First-principles data

crystal & space group & functional & shear modulus μ [GPa] & Young's modulus (Y) [GPa] & experiment \\
\hline
BiGaTeO6 & P-31c & r²SCAN & 70 & 181 & - \\
rhombohedral magnesium gallium selenide Mg₃Ga₂Se₆ & #146 & r2SCAN+rVV10 & 17 & 44 & - \\
orthorhombic Sr₂GeSe₂S₂ & #40 & r²SCAN & 20 & 52 & - \\
wurtzite-kesterite Ag₂ZnSiS₄ & - & r²SCAN & 20 & 56 & - \\
tetragonal scandium technetium silicide Sc₂TcSi₂ & #127 & r²SCAN & 91 & 224 & - \\
tetragonal bismuth nickel oxide Bi₂NiO₆ & #136 & r²SCAN & 67 & 176 & - \\
orthorhombic zinc zirconium nitride ZnZrN₂ & #33 & r²SCAN & 44 & 120 & - \\
cubic strontium platinum silicide SrPtSi & #198 & r2SCAN+rVV10 & 31 & 83 & - \\
tetragonal zinc beryllium oxide Zn₃BeO₄ & #121 & r²SCAN & 61 & 164 & - \\
monoclinic magnesium iridium oxide MgIrO₄ & #14 & r²SCAN & 78 & 204 & - \\
monoclinic hafnium vanadium oxide HfVO₄ & #12 & r²SCAN & 53 & 142 & - \\
monoclinic yttrium osmium boride Y₂Os₃B₅ & #5 & r²SCAN & 85 & 221 & - \\
rhombohedral rhodium tin sulfide Rh₂Sn₃S₃ & #148 & r²SCAN & 59 & 149 & - \\
tetragonal MoPt intermetallic & #123 & r²SCAN & 160 & 404 & - \\
cubic ErCu₆O₈Cl & #225 & r2SCAN+U & 55 & 148 & - \\
tetragonal silver cadmium aluminum telluride AgCd₂AlTe₄ & #82 & r2SCAN+rVV10 & 15 & 40 & - \\
cubic lanthanum platinum iodide LaPtI & #198 & r²SCAN & 10 & 28 & - \\
tetragonal RbAg₂AsS₄ & #121 & r2SCAN+rVV10 & 10 & 28 & - \\
trigonal Er₂Pd₃In intermetallic & #164 & r²SCAN & 29 & 79 & - \\
triclinic Al₂Si₄O₁₀(O₂) & #2 & r2SCAN+rVV10 & 40 & 98 & - \\
LaPdIn5 & P4/mmm & r2SCAN+rVV10 & 34 & 88 & - \\
monoclinic (C₄H₃O₂N₂F)(C₂H₃OF₃) & #4 & r2SCAN+rVV10 & 7 & 18 & - \\
β-B₂O₃ & #36 & r²SCAN & 171 & 386 & B2O3 (amorphous): shear modulus 7 GPa, Young's modulus 17 GPa \\
monoclinic strontium iron aluminum oxide Sr₂FeAl₃O₈ & #4 & r²SCAN & 43 & 108 & - \\
LaMgCu2 & P63/mmc & r²SCAN & 24 & 62 & - \\
tetragonal LaPd₂GeSb & #129 & r2SCAN+rVV10 & 28 & 79 & - \\
trigonal ordered Mg₀.₁₂₅Zn₀.₈₇₅O & #156 & r2SCAN+rVV10 & 41 & 113 & - \\
tetragonal Mg₂SnSiN₄ & #121 & r²SCAN & 88 & 223 & - \\
Mg2Ir6B & Fm-3m & GGA-PBEsol & 106 & 279 & - \\
tetragonal TaAu₄ intermetallic & #87 & r²SCAN & 25 & 72 & - \\
SrBiMnFeO6 & R3 & r2SCAN+U & 83 & 212 & - \\
NaCu6ScO8 & Pm-3 & r2SCAN+U & 55 & 148 & - \\